{"formula": "Nb at the (11-23)[1-100] symmetric tilt grain boundary in hcp Ru", "case": "one solute atom per 0.83 nm²", "xc": "r2SCAN meta-GGA", "remark": "only its sign was checked against measurements; the host has moments that may be an artifact", "Rice-Wang change in the work of separation per solute atom (negative if embrittling) (solute left where the cleavage finds it) [eV]": 0.26, "change in the work of separation per area (solute left where the cleavage finds it) [J/m²]": 0.05}
{"formula": "Si-site C substitution at the coincidence interface joining tetragonal MoSi2(110) to Ti(0001)", "case": "one solute atom per 0.71 nm², matched at 4:9 surface cells, rotated by 0.1°, Ti strained by 2.8% and 2.5%", "xc": "r2SCAN meta-GGA", "remark": "this method missed its lab check; an idealized interface, with no sites tried inside the Ti; a lower structure may exist; a lower, rearranged form isn't counted; the conductor would break within itself first", "Rice-Wang change in the work of separation per solute atom (negative if embrittling) (solute on the MoSi2 fracture surface) [eV]": 0.79, "change in the work of separation per area (solute on the MoSi2 fracture surface) [J/m²]": 0.18}
{"formula": "Ru at the coincidence interface of Cu(111) with two sheets of 2H-MoS2", "case": "one solute atom per 1.04 nm², matched at 19:12 surface cells, rotated by 6.6°, MoS2 strained by -0.2% and -0.2%", "xc": "r2SCAN+rVV10", "remark": "the same calculation in r2SCAN missed its lab check; an idealized interface, with no sites tried inside the MoS2; includes a transfer of charge that parted faces wouldn't have", "Rice-Wang change in the work of separation per solute atom (negative if embrittling) (solute on the MoS2 fracture surface) [eV]": 3.30, "change in the work of separation per area (solute on the MoS2 fracture surface) [J/m²]": 0.51}
{"formula": "Ni substituting for Ti at the coherent interface of C54 TiSi2(001) with O-terminated α-quartz SiO2(0001)", "case": "one solute atom per 0.59 nm², matched at 1:1 surface cells, rotated by 0.1°, SiO2 strained by -2.9% and -3.4%, with a the shortest axis and c the longest", "xc": "RPBE", "remark": "the same calculation in r2SCAN missed its lab check; an idealized interface, with no sites tried inside the SiO2; the conductor would break within itself first; the fracture surfaces are metastable; the bare oxygen-rich face may have a lower form", "Rice-Wang change in the work of separation per solute atom (negative if embrittling) (solute on the TiSi2 fracture surface) [eV]": -1.37}
{"formula": "Ca at the Σ5 symmetric tilt grain boundary on the (310) plane with [001] tilt axis in fcc Cu", "case": "one solute atom per 0.81 nm²", "xc": "r2SCAN meta-GGA", "remark": "only its sign was checked against measurements", "Rice-Wang change in the work of separation per solute atom (negative if embrittling) (solute at its most stable site on either fracture surface) [eV]": -0.96, "change in the work of separation per area (solute at its most stable site on either fracture surface) [J/m²]": -0.19}
{"formula": "Nb solute at the Σ3 (112)[1-10] STGB in fcc Ir", "case": "one solute atom per 0.72 nm²", "xc": "r2SCAN meta-GGA", "remark": "only its sign was checked against measurements", "Rice-Wang change in the work of separation per solute atom (negative if embrittling) (solute left where the cleavage finds it) [eV]": -0.02, "change in the work of separation per area (solute left where the cleavage finds it) [J/m²]": 0.00}
{"formula": "Cu-doped Σ3 (111)[1-10] symmetric tilt grain boundary in bcc W", "case": "one solute atom per 0.70 nm²", "xc": "RPBE", "remark": "only its sign in r2SCAN was checked against measurements", "Rice-Wang change in the work of separation per solute atom (negative if embrittling) (solute at its most stable site on either fracture surface) [eV]": -0.72}
{"formula": "substitutional Co on Al sites at the NiAl(110)/O-terminated α-quartz SiO2(0001) coincidence interface", "case": "one solute atom per 1.74 nm², matched at 15:8 surface cells, rotated by 30°, SiO2 strained by 2.9% and 0.8%", "xc": "RPBE", "remark": "the same calculation in r2SCAN missed its lab check; an idealized interface, with no sites tried inside the SiO2; the partner has distorted; the conductor would break within itself first; the fracture surfaces are metastable; the bare oxygen-rich face may have a lower form", "Rice-Wang change in the work of separation per solute atom (negative if embrittling) (solute on the NiAl fracture surface) [eV]": -0.32}
{"formula": "Zn substituting for Al at the coincidence interface of Al-terminated θ-CuAl2(001) with two sheets of graphene", "case": "one solute atom per 1.08 nm², matched at 3:20 surface cells, rotated by 15°, graphene strained by 3.5% and -0.4%", "xc": "RPBE+D4", "remark": "the same calculation in r2SCAN missed its lab check; an idealized interface, with no sites tried inside the graphene; its dispersion energy is unsure; its electronic state is unsure", "Rice-Wang change in the work of separation per solute atom (negative if embrittling) (solute on the CuAl2 fracture surface) [eV]": 0.01}
{"formula": "NiSi2(111)/TiN(111) coincidence interface with Si and Ti terminations respectively, Sb on a Si site", "case": "one solute atom per 0.88 nm², matched at 7:12 surface cells, rotated by 10.9°, TiN strained by -2.8% and -2.8%", "xc": "r2SCAN meta-GGA", "remark": "this method missed its lab check; an idealized interface, with no sites tried inside the TiN; the conductor would break within itself first", "Rice-Wang change in the work of separation per solute atom (negative if embrittling) (solute on the NiSi2 fracture surface) [eV]": -1.52, "change in the work of separation per area (solute on the NiSi2 fracture surface) [J/m²]": -0.28}
{"formula": "substitutional Zn on the Al site at the Σ3 (111)[1-10] symmetric tilt grain boundary of CsCl-type RuAl", "case": "one solute atom per 0.62 nm²", "xc": "r2SCAN meta-GGA", "remark": "not checked against measurements; the fracture surfaces are metastable", "Rice-Wang change in the work of separation per solute atom (negative if embrittling) (solute at its most stable site on either fracture surface) [eV]": -0.26, "change in the work of separation per area (solute at its most stable site on either fracture surface) [J/m²]": -0.07, "free-surface segregation energy from a substitutional site in bulk RuAl (negative if bound) (solute at its most stable site on either fracture surface) [eV]": -0.96}
{"formula": "C-for-Si substitution at the B20 CoSi(001)‖bcc-Ta(110) coincidence interface", "case": "one solute atom per 1.15 nm², matched at 6:15 surface cells, rotated by 1°, Ta strained by 2.7% and -3.2%", "xc": "RPBE", "remark": "the same calculation in r2SCAN missed its lab check; an idealized interface, with no sites tried inside the Ta; a lower structure may exist; a lower, rearranged form isn't counted; the interface was relaxed in a higher electronic state; the host has moments that may be an artifact; the conductor would break within itself first", "Rice-Wang change in the work of separation per solute atom (negative if embrittling) (solute on the CoSi fracture surface) [eV]": 1.34}